Relaxed structures from a DFT study of interstitial Mg at the perfect basal screw dislocation in AlN (P63mc)

They can include metastable forms and reference structures, such as a clean host or a free molecule. Learned potentials proposed many of the starting structures, and made any amorphous part.

The defect in the perfect supercell (Al288MgN288, charge +1, net moment 1 μB), relaxed in r2SCAN:
577
Lattice="16.144 -14.9349 0 16.144 14.9349 0 0 0 12.4276" pbc="T T T"
N 17.912 -13.049 0
Al 14.343 -12.464 0
N 14.354 -10.565 0
N 19.724 -10.53 0
Al 12.558 -9.975 0
Al 17.915 -9.945 0
N 12.565 -8.077 0
N 17.937 -8.06 0
N 23.318 -8.059 0
Al 8.975 -7.485 0
Al 14.357 -7.484 0
Al 19.73 -7.465 0
N 8.977 -5.576 0
N 14.361 -5.585 0
N 19.735 -5.573 0
N 25.11 -5.576 0
Al 7.185 -5 0
Al 12.568 -5.002 0
Al 17.94 -4.986 0
Al 23.318 -4.981 0
N 7.198 -3.07 0
N 12.569 -3.1 0
N 17.942 -3.089 0
N 23.317 -3.086 0
N 28.693 -3.095 0
Al 9.038 -2.58 0
Al 3.58 -2.528 0
Al 14.364 -2.507 0
Al 19.734 -2.496 0
Al 25.11 -2.497 0
N 9.124 -0.678 0
N 3.638 -0.581 0
N 14.366 -0.608 0
N 19.735 -0.598 0
N 25.111 -0.599 0
N 30.49 -0.609 0
Al 7.41 -0.198 -0.001
Al 1.783 -0.012 0
Al 12.579 -0.023 0
Al 17.943 -0.011 0
Al 23.318 -0.008 0
Al 28.693 -0.016 0
Mg 5.386 0.873 0
N 7.155 1.825 0
N 12.559 1.877 0
N 17.94 1.889 0
N 23.319 1.892 0
N 28.698 1.884 0
Al 8.983 2.463 0
Al 14.356 2.471 0
Al 19.733 2.479 0
Al 25.112 2.478 0
Al 3.492 2.556 0
N 8.957 4.356 0
N 14.347 4.37 0
N 19.732 4.38 0
N 25.114 4.379 0
Al 7.183 4.994 0
Al 12.556 4.962 0
Al 17.937 4.962 0
Al 23.321 4.967 0
N 12.551 6.86 0
N 17.937 6.864 0
N 23.322 6.873 0
Al 14.344 7.449 0
Al 8.971 7.465 0
Al 19.729 7.453 0
N 14.342 9.349 0
N 19.73 9.364 0
Al 12.548 9.94 0
Al 17.928 9.933 0
N 17.937 11.845 0
Al 14.339 12.425 0
N 6.253 -0.581 1.507
N 4.497 1.825 1.533
N 17.032 9.346 1.549
N 15.24 -13.058 1.555
Al 17.018 -12.459 1.563
N 11.662 -10.561 1.554
N 17.042 -10.563 1.554
Al 15.243 -9.971 1.555
Al 20.625 -9.941 1.56
N 9.871 -8.069 1.553
N 15.253 -8.074 1.554
N 20.629 -8.059 1.554
Al 11.669 -7.491 1.554
Al 17.042 -7.474 1.557
Al 22.424 -7.464 1.556
N 6.279 -5.569 1.552
N 11.674 -5.592 1.555
N 17.047 -5.579 1.555
N 22.422 -5.573 1.554
Al 9.883 -5.016 1.563
Al 15.254 -4.993 1.555
Al 20.629 -4.981 1.554
Al 26.006 -4.987 1.554
N 4.476 -3.072 1.566
N 9.892 -3.118 1.57
N 15.255 -3.094 1.554
N 20.629 -3.086 1.554
N 26.005 -3.09 1.553
Al 6.282 -2.528 1.556
Al 11.686 -2.518 1.56
Al 17.048 -2.5 1.554
Al 22.422 -2.495 1.554
Al 27.797 -2.503 1.553
N 0.9 -0.612 1.552
N 11.697 -0.616 1.564
N 17.049 -0.602 1.554
N 22.423 -0.597 1.553
N 27.799 -0.604 1.552
Al 9.927 -0.026 1.581
Al 15.258 -0.016 1.555
Al 20.63 -0.008 1.553
Al 26.006 -0.011 1.553
Al 31.379 -0.023 1.553
N 9.867 1.871 1.553
N 15.25 1.884 1.554
N 20.629 1.892 1.553
N 26.008 1.888 1.553
Al 11.671 2.472 1.553
Al 17.044 2.475 1.553
Al 22.422 2.479 1.553
Al 27.8 2.474 1.554
Al 6.328 2.557 1.635
N 6.282 4.405 1.56
N 11.655 4.369 1.552
N 17.04 4.376 1.553
N 22.422 4.381 1.552
Al 9.867 4.964 1.554
Al 15.245 4.96 1.553
Al 20.629 4.966 1.553
Al 26.012 4.963 1.553
N 9.86 6.86 1.551
N 15.242 6.86 1.553
N 20.629 6.872 1.552
Al 17.034 7.445 1.551
Al 11.656 7.452 1.553
Al 22.424 7.453 1.554
N 11.653 9.35 1.553
Al 15.236 9.934 1.553
Al 20.625 9.934 1.557
N 15.239 11.836 1.553
Al 17.027 12.416 1.556
Al 4.369 -0.197 1.748
N 17.937 -13.065 3.105
Al 14.342 -12.464 3.109
N 14.353 -10.565 3.108
N 19.738 -10.579 3.097
Al 12.557 -9.974 3.108
Al 17.937 -9.971 3.107
N 12.563 -8.076 3.108
N 17.944 -8.075 3.106
N 23.319 -8.059 3.11
Al 8.973 -7.489 3.109
Al 14.356 -7.485 3.108
Al 19.732 -7.469 3.11
N 8.972 -5.587 3.11
N 14.36 -5.587 3.108
N 19.735 -5.576 3.108
N 25.111 -5.578 3.106
Al 7.181 -5.002 3.11
Al 12.568 -5.001 3.11
Al 17.941 -4.986 3.108
Al 23.319 -4.984 3.108
N 7.178 -3.09 3.103
N 12.572 -3.102 3.113
N 17.943 -3.089 3.108
N 23.317 -3.087 3.107
N 28.691 -3.096 3.106
Al 8.982 -2.518 3.109
Al 14.364 -2.507 3.11
Al 19.735 -2.496 3.107
Al 25.109 -2.498 3.107
N 8.968 -0.612 3.098
N 14.366 -0.608 3.111
N 19.735 -0.598 3.107
N 25.11 -0.6 3.106
N 30.487 -0.61 3.105
Al 1.736 -0.028 3.136
Al 7.181 -0.012 3.11
Al 12.581 -0.019 3.117
Al 17.943 -0.011 3.107
Al 23.318 -0.009 3.106
Al 28.691 -0.017 3.106
N 7.19 1.885 3.127
N 12.56 1.88 3.108
N 17.94 1.889 3.106
N 23.319 1.891 3.106
N 28.697 1.883 3.107
Al 3.581 2.463 3.113
Al 8.992 2.476 3.118
Al 14.356 2.472 3.107
Al 19.733 2.478 3.106
Al 25.112 2.477 3.106
N 8.969 4.371 3.108
N 14.348 4.371 3.106
N 19.731 4.379 3.106
N 25.114 4.378 3.106
Al 7.187 4.991 3.125
Al 12.556 4.961 3.107
Al 17.936 4.962 3.106
Al 23.32 4.963 3.106
N 12.55 6.859 3.106
N 17.935 6.864 3.106
N 23.321 6.866 3.104
Al 14.344 7.447 3.106
Al 19.728 7.448 3.107
Al 8.972 7.462 3.108
N 14.342 9.347 3.106
N 19.726 9.356 3.107
Al 12.548 9.939 3.107
Al 17.918 9.915 3.109
N 17.909 11.814 3.113
Al 14.338 12.423 3.107
Al 3.552 -2.584 3.154
N 3.506 -0.682 3.226
N 15.243 -13.056 4.661
Al 17.033 -12.464 4.664
N 11.662 -10.562 4.661
N 17.046 -10.568 4.659
Al 15.248 -9.974 4.66
Al 20.629 -9.97 4.661
N 9.871 -8.073 4.661
N 15.254 -8.076 4.66
N 20.629 -8.075 4.658
Al 11.665 -7.487 4.661
Al 17.045 -7.481 4.661
Al 22.421 -7.471 4.663
N 6.283 -5.588 4.66
N 11.666 -5.587 4.661
N 17.048 -5.584 4.66
N 22.421 -5.577 4.661
Al 9.875 -5.002 4.662
Al 15.255 -4.995 4.662
Al 20.63 -4.983 4.662
Al 26.006 -4.989 4.661
N 4.489 -3.124 4.675
N 9.873 -3.099 4.661
N 15.257 -3.096 4.662
N 20.63 -3.087 4.66
N 26.003 -3.091 4.66
Al 6.278 -2.522 4.664
Al 11.671 -2.513 4.661
Al 17.049 -2.501 4.662
Al 22.422 -2.496 4.66
Al 27.794 -2.505 4.66
N 0.862 -0.62 4.675
N 6.271 -0.614 4.652
N 11.665 -0.611 4.66
N 17.049 -0.602 4.662
N 22.423 -0.598 4.66
N 27.796 -0.605 4.658
Al 4.479 -0.027 4.7
Al 9.875 -0.024 4.663
Al 15.258 -0.015 4.663
Al 20.631 -0.009 4.66
Al 26.004 -0.012 4.659
Al 31.363 -0.021 4.667
N 4.485 1.87 4.657
N 9.873 1.875 4.663
N 15.25 1.884 4.66
N 20.629 1.891 4.66
N 26.007 1.887 4.66
Al 6.28 2.476 4.677
Al 11.669 2.47 4.662
Al 17.044 2.475 4.66
Al 22.423 2.478 4.66
Al 27.8 2.474 4.66
N 6.279 4.371 4.661
N 11.659 4.369 4.66
N 17.039 4.374 4.659
N 22.423 4.379 4.66
Al 9.87 4.965 4.663
Al 15.245 4.959 4.66
Al 20.629 4.962 4.659
Al 26.012 4.961 4.661
N 9.862 6.862 4.66
N 15.24 6.857 4.66
N 20.629 6.865 4.659
Al 17.033 7.44 4.662
Al 22.426 7.444 4.66
Al 11.657 7.452 4.66
N 11.653 9.35 4.66
N 17.028 9.339 4.663
Al 15.234 9.93 4.662
Al 20.63 9.913 4.669
N 15.229 11.83 4.663
Al 17.016 12.412 4.668
N 17.936 -13.063 6.214
Al 14.343 -12.462 6.214
N 14.354 -10.564 6.214
N 19.733 -10.568 6.214
Al 12.558 -9.974 6.214
Al 17.937 -9.971 6.214
N 12.563 -8.075 6.214
N 17.942 -8.075 6.214
N 23.317 -8.071 6.214
Al 8.974 -7.488 6.214
Al 14.356 -7.485 6.214
Al 19.732 -7.479 6.214
N 8.974 -5.586 6.214
N 14.358 -5.586 6.214
N 19.736 -5.582 6.214
N 25.109 -5.581 6.214
Al 7.182 -5.005 6.214
Al 12.565 -4.999 6.214
Al 17.943 -4.99 6.214
Al 23.318 -4.984 6.214
N 7.18 -3.099 6.214
N 12.565 -3.099 6.214
N 17.944 -3.092 6.214
N 23.317 -3.087 6.214
N 28.686 -3.098 6.214
Al 3.577 -2.529 6.214
Al 8.977 -2.515 6.214
Al 14.36 -2.507 6.214
Al 19.735 -2.496 6.214
Al 25.109 -2.499 6.214
N 3.571 -0.625 6.214
N 8.97 -0.613 6.214
N 14.357 -0.607 6.214
N 19.736 -0.598 6.214
N 25.11 -0.6 6.214
N 30.471 -0.612 6.214
Al 1.773 -0.03 6.214
Al 7.182 -0.029 6.214
Al 12.565 -0.021 6.214
Al 17.945 -0.011 6.214
Al 23.318 -0.009 6.214
Al 28.683 -0.016 6.214
N 7.179 1.871 6.214
N 12.562 1.879 6.214
N 17.94 1.889 6.214
N 23.318 1.89 6.214
N 28.696 1.884 6.214
Al 3.579 2.473 6.214
Al 8.977 2.47 6.214
Al 14.356 2.471 6.214
Al 19.734 2.477 6.214
Al 25.112 2.476 6.214
N 8.968 4.368 6.214
N 14.348 4.37 6.214
N 19.732 4.378 6.214
N 25.115 4.375 6.214
Al 7.178 4.969 6.214
Al 12.557 4.96 6.214
Al 17.936 4.957 6.214
Al 23.321 4.961 6.214
N 12.55 6.858 6.214
N 17.933 6.856 6.214
N 23.323 6.862 6.214
Al 14.343 7.445 6.214
Al 19.726 7.437 6.214
Al 8.968 7.458 6.214
N 14.339 9.344 6.214
N 19.723 9.335 6.214
Al 12.547 9.938 6.214
Al 17.928 9.923 6.214
N 17.928 11.827 6.214
Al 14.331 12.423 6.214
Al 4.479 -0.027 7.727
N 15.243 -13.056 7.766
Al 17.033 -12.464 7.763
N 11.662 -10.562 7.767
N 17.046 -10.568 7.768
Al 15.248 -9.974 7.767
Al 20.629 -9.97 7.767
N 9.871 -8.073 7.767
N 15.254 -8.076 7.767
N 20.629 -8.075 7.769
Al 11.665 -7.487 7.766
Al 17.045 -7.481 7.766
Al 22.421 -7.471 7.764
N 6.283 -5.588 7.767
N 11.666 -5.587 7.767
N 17.048 -5.584 7.767
N 22.421 -5.577 7.766
Al 9.875 -5.002 7.765
Al 15.255 -4.995 7.766
Al 20.63 -4.983 7.766
Al 26.006 -4.989 7.767
N 4.489 -3.124 7.752
N 9.873 -3.099 7.766
N 15.257 -3.096 7.765
N 20.63 -3.087 7.767
N 26.003 -3.091 7.768
Al 6.278 -2.522 7.763
Al 11.671 -2.513 7.766
Al 17.049 -2.501 7.766
Al 22.422 -2.496 7.767
Al 27.795 -2.505 7.768
N 0.861 -0.62 7.753
N 6.271 -0.614 7.776
N 11.665 -0.611 7.768
N 17.049 -0.602 7.766
N 22.423 -0.598 7.767
N 27.796 -0.605 7.769
Al 9.875 -0.025 7.764
Al 15.258 -0.015 7.764
Al 20.631 -0.009 7.767
Al 26.004 -0.012 7.768
Al 31.363 -0.021 7.761
N 4.485 1.871 7.77
N 9.873 1.875 7.764
N 15.25 1.884 7.767
N 20.629 1.891 7.768
N 26.007 1.887 7.768
Al 6.28 2.476 7.75
Al 11.669 2.47 7.765
Al 17.044 2.475 7.768
Al 22.423 2.478 7.768
Al 27.8 2.474 7.767
N 6.279 4.371 7.767
N 11.659 4.369 7.767
N 17.039 4.374 7.768
N 22.423 4.379 7.768
Al 9.87 4.965 7.764
Al 15.245 4.959 7.768
Al 20.629 4.962 7.768
Al 26.012 4.961 7.767
N 9.862 6.862 7.767
N 15.24 6.857 7.768
N 20.629 6.865 7.769
Al 17.033 7.44 7.765
Al 22.426 7.444 7.767
Al 11.657 7.452 7.767
N 11.653 9.35 7.768
N 17.028 9.34 7.764
Al 15.234 9.93 7.766
Al 20.63 9.913 7.758
N 15.229 11.83 7.765
Al 17.016 12.412 7.76
N 3.506 -0.682 9.202
N 17.937 -13.065 9.323
Al 14.342 -12.464 9.318
N 14.353 -10.565 9.32
N 19.738 -10.579 9.33
Al 12.557 -9.974 9.319
Al 17.938 -9.971 9.32
N 12.563 -8.076 9.319
N 17.944 -8.075 9.321
N 23.319 -8.059 9.317
Al 8.973 -7.489 9.319
Al 14.356 -7.485 9.319
Al 19.732 -7.469 9.317
N 8.972 -5.587 9.317
N 14.36 -5.587 9.319
N 19.735 -5.576 9.32
N 25.111 -5.578 9.321
Al 7.181 -5.002 9.317
Al 12.568 -5.001 9.318
Al 17.941 -4.986 9.319
Al 23.319 -4.984 9.319
N 7.178 -3.09 9.324
N 12.572 -3.102 9.315
N 17.943 -3.089 9.32
N 23.317 -3.087 9.32
N 28.691 -3.096 9.321
Al 3.552 -2.584 9.274
Al 8.982 -2.518 9.318
Al 14.364 -2.507 9.317
Al 19.735 -2.496 9.32
Al 25.109 -2.498 9.321
N 8.968 -0.612 9.33
N 14.366 -0.608 9.316
N 19.735 -0.598 9.32
N 25.11 -0.6 9.322
N 30.487 -0.61 9.322
Al 1.736 -0.027 9.291
Al 7.181 -0.012 9.318
Al 12.581 -0.019 9.311
Al 17.943 -0.011 9.32
Al 23.318 -0.009 9.321
Al 28.691 -0.017 9.322
N 7.19 1.885 9.3
N 12.56 1.88 9.32
N 17.94 1.889 9.321
N 23.319 1.891 9.321
N 28.697 1.883 9.32
Al 3.581 2.463 9.315
Al 8.992 2.476 9.309
Al 14.356 2.472 9.32
Al 19.733 2.478 9.321
Al 25.112 2.477 9.321
N 8.969 4.371 9.32
N 14.348 4.371 9.322
N 19.731 4.379 9.322
N 25.114 4.378 9.321
Al 7.187 4.991 9.302
Al 12.556 4.961 9.32
Al 17.936 4.962 9.321
Al 23.32 4.963 9.322
N 12.55 6.859 9.321
N 17.935 6.864 9.321
N 23.321 6.866 9.323
Al 14.344 7.447 9.321
Al 19.728 7.448 9.321
Al 8.972 7.462 9.32
N 14.342 9.347 9.322
N 19.726 9.356 9.321
Al 12.548 9.939 9.321
Al 17.918 9.915 9.318
N 17.909 11.814 9.315
Al 14.338 12.423 9.32
Al 4.369 -0.197 10.679
Al 9.927 -0.026 10.847
Al 6.328 2.556 10.793
N 15.24 -13.058 10.872
Al 17.018 -12.459 10.864
N 11.662 -10.561 10.874
N 17.042 -10.563 10.874
Al 15.243 -9.971 10.872
Al 20.625 -9.941 10.868
N 9.871 -8.069 10.874
N 15.253 -8.074 10.873
N 20.629 -8.059 10.873
Al 11.669 -7.491 10.873
Al 17.042 -7.474 10.87
Al 22.424 -7.464 10.871
N 6.279 -5.569 10.876
N 11.674 -5.592 10.873
N 17.047 -5.579 10.872
N 22.422 -5.573 10.874
Al 9.883 -5.016 10.864
Al 15.254 -4.993 10.873
Al 20.629 -4.981 10.873
Al 26.006 -4.987 10.874
N 4.476 -3.072 10.861
N 9.892 -3.118 10.857
N 15.255 -3.094 10.873
N 20.629 -3.086 10.874
N 26.005 -3.09 10.874
Al 6.282 -2.528 10.871
Al 11.686 -2.518 10.867
Al 17.048 -2.5 10.873
Al 22.422 -2.495 10.874
Al 27.797 -2.503 10.874
N 0.901 -0.612 10.875
N 6.253 -0.581 10.92
N 11.697 -0.616 10.863
N 17.049 -0.602 10.874
N 22.423 -0.597 10.874
N 27.799 -0.604 10.875
Al 15.258 -0.016 10.872
Al 20.63 -0.008 10.874
Al 26.006 -0.011 10.874
Al 31.379 -0.023 10.875
N 4.497 1.825 10.894
N 9.867 1.871 10.874
N 15.25 1.884 10.874
N 20.629 1.891 10.874
N 26.008 1.888 10.874
Al 11.671 2.472 10.874
Al 17.044 2.475 10.874
Al 22.422 2.479 10.875
Al 27.8 2.474 10.874
N 6.282 4.405 10.867
N 11.655 4.369 10.875
N 17.04 4.376 10.875
N 22.422 4.381 10.875
Al 9.867 4.964 10.874
Al 15.245 4.96 10.874
Al 20.629 4.966 10.875
Al 26.012 4.963 10.874
N 9.86 6.86 10.876
N 15.242 6.86 10.875
N 20.629 6.872 10.875
Al 17.034 7.445 10.876
Al 11.656 7.452 10.874
Al 22.424 7.453 10.874
N 17.032 9.346 10.878
N 11.653 9.35 10.874
Al 15.236 9.934 10.874
Al 20.625 9.934 10.871
N 15.239 11.836 10.875
Al 17.027 12.416 10.871
